At the BLYP+D3 level, an isolated sheet of kermesite (Sb2OS2) (2 layers) shows a harmonic average of the effective mass of holes over crystal directions of 1.741 m_0.